First-principles data

| Crystal | Space group | Case | Theory | Azimuthally averaged tensile surface stress [N/m] |
|---|---|---|---|---|
| Ba1 Pt4 Si4 (100) surface | I4/m, tetragonal | top layer half a plane of Ba, then 2 Si | r²SCAN | 1.4 |
| Heusler Ru2TiSi (111) surface | - | top layer half a plane of Ti, then Ru | r²SCAN | 2.9 |
| Rb2SnTe5 | I4/mcm | (100) surface, ending in 2 Te over Rb2SnTe | r2SCAN+rVV10 | 0.2 |
| CsCl-type LaHg (111) surface | Pm-3m, cubic | top layer half a plane of Hg, then La | r²SCAN | 1.1 |
| Mg3 Mn1 Ni2 (111) surface | Fd-3m, cubic | top layer half a plane of Mn, then 3 Mg | r²SCAN | 0.8 |
| HP-Bi2O3 | P31c | (10-10) surface, ending in O over O and BiO | r²SCAN | 0.2 |
| SrAl12O19 | P63/mmc | (10-12) surface, ending in half a plane of Al over AlO | r²SCAN | -0.8 |
| B1 Na1 Pt3 (10-11) surface | P6/mmm, hexagonal | top layer half a plane of Na, then 3 Pt | r²SCAN | 1.5 |
| YFeSi | P4/nmm | (001) surface, ending in Y over Si | r²SCAN | 1.1 |
| Co5Si | Pmmn | (130) surface, ending in Co5Si over Co5Si | r²SCAN | 3.5 |
| As2 Eu4 O1 (001) surface | I4/mmm, tetragonal | top layer Eu, then As | r2SCAN+rVV10 | 0.9 |
| Al2 C1 Nb3 (110) surface | P4_132, cubic | top layer 2 Nb, then 2 Al | r²SCAN | 1.2 |
| Hf1 Sn1 Ta1 (110) surface | I4/mmm, tetragonal | top layer half a plane of Ta, then HfSn | r²SCAN | 3.1 |
| Gd5 Ru2 (001) surface | C2/c, monoclinic | top layer GdRu, then Gd | r²SCAN | 0.9 |
| As2 S1 Se2 (10-14) surface | R-3m, rhombohedral | top layer As, then Se | r2SCAN+rVV10 | 0.0 |
| Sr2LaPtO6 | P21/c | (010) surface, ending in O over O and Sr | r²SCAN | 0.1 |
| tetragonal LaOCl (001) surface | - | top layer Cl, then La | r²SCAN | 1.4 |
| NdPtSn | P-62m | (10-10) surface, ending in Nd over Pt | r²SCAN | 1.3 |
| Cl6 Rb2 W1 (20-1) surface | C2/m, monoclinic | top layer RbCl3, then W | r2SCAN+U+rVV10 | 0.1 |
| Ag2 Cu1 Pt3 (10-10) surface | P-3m1, trigonal | top layer PtAg, then PtCu | r²SCAN | 1.4 |
| β-Nb2C (0001) surface | P-31m, trigonal | top layer half a plane of C, then 3 Nb | r²SCAN | 1.7 |
| P2 Sr1 Zn2 (10-11) surface | P-3m1, trigonal | top layer Zn, then P | r²SCAN | 0.4 |
| Ba1 Ge5 (001) surface | Imma, orthorhombic | top layer Ba, then 2 Ge | r²SCAN | 0.6 |
| BaYAgSe3 | P21/m | (100) surface, ending in Ag over Se | r2SCAN+rVV10 | 0.6 |
| Co1 Dy1 Sn1 (001) surface | Pnma, orthorhombic | top layer Dy, then Sn | r²SCAN | 0.4 |
| Y3SbTe2 | Immm | (011) surface, ending in half a plane of Y over Te, Y and Sb | r2SCAN+rVV10 | 0.3 |
| Ag1 Ca4 Rh1 (010) surface | C2/c, monoclinic | top layer 2 Ca, then Ag | r²SCAN | -0.2 |
| Ba4 O6 Rh1 (02-21) surface | R-3c, rhombohedral | top layer half a plane of Ba2Rh, then O | r²SCAN | 0.8 |
| Mn5 Si2 (110) surface | P4_12_12, tetragonal | top layer Mn8Si2, then Mn | r²SCAN | 0.7 |
| Ba1 Rh2 Si9 (001) surface | C2/c, monoclinic | top layer Si, then 2 Si | r²SCAN | -0.2 |
| rock-salt VN (111) surface | Fm-3m, cubic | top layer half a plane of V, then N | r²SCAN | 1.3 |
| Cu1 Mg4 O5 (110) surface | I4/mmm, tetragonal | top layer Cu1 Mg4 O5, then Cu1 Mg4 O5 | r²SCAN | 3.9 |